Computed values

At the r2SCAN meta-GGA level, Rb₂Sn(CO₃)₂ [R-3m] shows an enthalpy of formation of -1.63 eV atom⁻¹.
At the PBE0 level, CuMn₂Ge₂O₆(OH)₄ [P2₁/c] shows an enthalpy of formation of -1.42 eV atom⁻¹.
According to r2SCAN+U, FeVF₆ [Fm-3m] has an enthalpy of formation of -2.89 eV atom⁻¹.
According to r2SCAN meta-GGA, Ti₂NiOsP₂ [Pmc2₁] has an enthalpy of formation of -1.04 eV atom⁻¹.
At the r2SCAN meta-GGA level, SrCu₂O₂ [I4₁/amd] shows an enthalpy of formation of -1.52 eV atom⁻¹.
At the r2SCAN meta-GGA level, LiSn2Te3 [Immm] (no spin) shows an enthalpy of formation of -0.47 eV atom⁻¹.
According to r2SCAN meta-GGA, Eu2HfO4Cl2 [I4/mmm] has an enthalpy of formation of -3.12 eV atom⁻¹.
At the r2SCAN+rVV10 level, Rb₂Sr₂Te₃ [I2₁3] shows an enthalpy of formation of -1.61 eV atom⁻¹.
According to r2SCAN+U+rVV10, AgFeCl₆ [P-1] has an enthalpy of formation of -0.64 eV atom⁻¹.
According to DFT (PBE), Mn₂TeO₆ [Pmn2₁] has an enthalpy of formation of -1.27 eV atom⁻¹.
At the r2SCAN meta-GGA level, filled Re3B-type V₃PN shows an enthalpy of formation of -1.05 eV atom⁻¹.
According to r2SCAN+rVV10, tetrarooseveltite (bismuth arsenate) has an enthalpy of formation of -1.50 eV atom⁻¹. In experiments on BiAsO4 (phase not stated), the formation enthalpy is -795.21 kJ/mol (298.15 K).